| Formula | Symmetry | System | Theory | Result |
|---|---|---|---|---|
| orthorhombic IrPt2Ag | Pmmm, #47 | at the lattice parameters of IrPt2Cu | r²SCAN | mean density of states in a window of roughly ±0.2 eV centred on E_F 1.009 states/eV per atom; Fermi velocity averaged over the Fermi surface 3.019 10⁵ m/s |
| HgMgSe2 | Pmc21 | +3.6% biaxial strain in the (001) plane | HSE06 | lowest optical phonon frequency at Γ (imaginary shown as negative) 24.46 cm⁻¹ |
| orthorhombic LaGaOSe2 | Aem2, #39 | - | r²SCAN | CBM effective mass 1.61 mₑ |
| trigonal Pt7Ni2 | P-31m, #162 | P = 7.5 GPa | HSEsol | magnetic moment per atom 0.5 Bohr magnetons per atom |